Simulation summary

C substituting for N (next to 1 Al and 3 B) in AlBN2 (P3m1) (under -1% of biaxial strain in the (0001) plane, 12.5% C) was studied in GGA-PBEsol, where its a equals 2.823 angstrom, its cell length c equals 4.731 angstrom, its avg. dopant–NN distance (4 neighbors) equals 1.779 angstrom and its relative change in volume per atom equals 1.050 %.